Simulation summary

compound  space group  case  theory  remark  result
monoclinic HfO2  P21/c  Y on Hf's site next to interstitial H, net spin 1 μB at charge -1 and 0 μB at charge -2, in a metastable form at charge -1  HSE06  one charge is never the lowest (negative U); the pair isn't bound at some charges; the host also self-traps holes; such values missed their lab check  emission bandwidth at 0 K for hole capture by a center of charge -2 0.53 eV
cubic C  Fd3̄m  lithium at a substitutional site (Li(C)), N↑ − N↓ equivalent to 2 μB at q = +1 and 3 μB at q = 0  HSE06  the spin is unsure; such values missed their lab check  PL FWHM (0 K, electron capture, initial charge +1) 0.15 eV; emission bandwidth at 0 K for hole capture by a center of charge 0 0.15 eV
HfZrO₄  Pc  tungsten dopant on a hafnium site neighboring hydrogen at an interstitial site (W(Hf)–Hᵢ), N↑ − N↓ equivalent to 0 μB at q = +3 and 1 μB at q = +2  DD-r2SCAN  the pair isn't bound at some charges; such values missed their lab check  PL FWHM (0 K, electron capture, initial charge +3) 0.52 eV
4H-SiC  P63mc  Al on Si's site next to a vacancy of C, on the hexagonal site of C and the quasi-cubic site of Si, net spin 0 μB at charge +1 and 1 μB at charge 0, in a metastable form at charge +1  HISS  such values missed their lab check  PL FWHM (0 K, electron capture, initial charge +1) 0.36 eV; emission bandwidth at 0 K for hole capture by a center of charge 0 0.41 eV